First-principles data

Ag replacing Cu at the Σ5 [001](310) symmetrical tilt boundary of fcc Cu, one Ag atom per 0.20 nm² of boundary, pulled along its normal at 0 K with the lateral lattice held, 40-site bicrystal 3.6 Å across at its narrowest with boundaries 12 Å apart by r²SCAN (remark: not checked against measurements; too small to tell from the scatter between runs) → change in the ideal tensile strength from the clean boundary's -6.2 %